RhIn₆Sb₂ (P-62m, no. 189) by r2SCAN+rVV10 => colour CIELAB (L*) 86, colour CIELAB (a*) -1, colour CIELAB (b*) 3, colour CIELAB (C*) 3
Ta₃Sn (P4/mmm, no. 123) by r²SCAN => colour CIELAB (L*) 78, colour CIELAB (a*) 0.00, colour CIELAB (b*) 0.00, colour CIELAB (C*) 0.00
Mg5Ga2Al (P63/mmc) by r²SCAN => colour CIELAB (L*) 90, colour CIELAB (a*) -3, colour CIELAB (b*) -1, colour CIELAB (C*) 3
Sc₂ZnAs (Amm2, no. 38) by r²SCAN => colour CIELAB (L*) 67, colour CIELAB (a*) -1, colour CIELAB (b*) -3, colour CIELAB (C*) 3
Y₂Rh₄ZnGa₃ (P-4m2, no. 115) by r²SCAN => colour CIELAB (L*) 79, colour CIELAB (a*) 1, colour CIELAB (b*) -2, colour CIELAB (C*) 2
ZrTi2Ni (Cmcm) by r²SCAN => colour CIELAB (L*) 79, colour CIELAB (a*) 3, colour CIELAB (b*) 3, colour CIELAB (C*) 4
Ca₃Zn₂P₄ (C2/m, no. 12) by r²SCAN => colour CIELAB (L*) 65, colour CIELAB (a*) 0.00, colour CIELAB (b*) -6, colour CIELAB (C*) 6
BaIn₃Al (I4mm, no. 107) by r²SCAN => colour CIELAB (L*) 82, colour CIELAB (a*) 1, colour CIELAB (b*) -4, colour CIELAB (C*) 4